{"compound": "Σ9 (114)[1-10] symmetric tilt grain boundary in rock-salt ZrN", "method": "r²SCAN", "shortest N–N interatomic distance [Å]": 2.88, "shortest N-Zr contact [Å]": 2.07, "shortest Zr–Zr interatomic distance [Å]": 3.08}
{"compound": "Σ33 (441)[1-10] symmetric tilt grain boundary in rock-salt TiN", "method": "r²SCAN", "shortest N–N interatomic distance [Å]": 2.70, "shortest N-Ti contact [Å]": 2.00, "shortest Ti–Ti interatomic distance [Å]": 2.69}
{"compound": "the (20-23) twin boundary in WC-type TaN", "method": "r²SCAN", "remark": "a lower structure may exist", "shortest N–N interatomic distance [Å]": 2.59, "shortest N-Ta contact [Å]": 1.97, "shortest Ta–Ta interatomic distance [Å]": 2.82}